Computed values

ZrVRh6 [P4/mmm, no. 123], Zr_{V}⁰ defect, 32-atom supercell, elemental reference states by HSE06 (remark: doubtful: it includes the strain energy of another functional's geometry) → formation energy -1.52 eV
MgAu7Al2 [Fmmm], Zn substituting for Au (11-fold site), 1 in 21 by PET-OMat-S (machine-learned potential) → substitution energy 0.38 eV
MgPb4S2Se3 [Cm, no. 8], Bi_{Pb} defect (site 4 of 4), 1 out of 12 by LDA (remark: doubtful: it includes the strain energy of another functional's geometry) → substitution energy 0.98 eV
Nb11Mo [Cmmm, no. 65], (010) surface plane, 6.9 Å thick film by HSE03 (remark: doubtful: it includes the strain energy of another functional's geometry) → surface energy γ 2.32 J m-2
ordered Hf0.5Zr0.5STe [Cm, no. 8] by r2SCAN-L (remark: doubtful: the gap is so narrow that the bands may be crossed or inverted) → calculated E_g^dir 0.424 eV
ScPt6Zn [P4/mmm], Cd substituting for Zn, 1 in 4 by PET-OMAD-S (machine-learned potential) → substitution energy 0.61 eV
PtAgCu2 [I4/mmm], Ni substituting for Cu, 1 in 16 by r2SCAN → density of states within about 0.4 eV of the Fermi energy 0.368 states/eV per atom
Fr2KCdF6 [I4/m, no. 87], Br_{F} defect (site 1 of 2), 1 out of 18 by r2SCAN → unit cell dimension a 6.683 Å, unit-cell edge length c 9.672 Å, average distance from the dopant atom to the nearest neighboring atom 2.629 Å, relative change in volume per atom 4.819 %